1. Al4PdTi3 [P4/mmm]: r2SCAN B0 130 GPa
2. GaTi3C4 [Pm-3m]: r2SCAN B0 239 GPa
3. Nb2Sb4O11 [P-1]: r2SCAN B0 47 GPa
4. Mg2SnGeP4 [I-4]: r2SCAN B0 67 GPa